Calculations on O-site N (next to 2 Nb and 1 V) in Nb1 O4 V1 (space group P2/c) (1 in 16) with PBEsol0 yield a calculated widest gap near the Fermi level of 2.989 eV, a calculated gap between filled and empty levels of 2.989 eV, a net spin moment of the cell of 7 μB and a largest spin moment on one atom of 1.617 μB.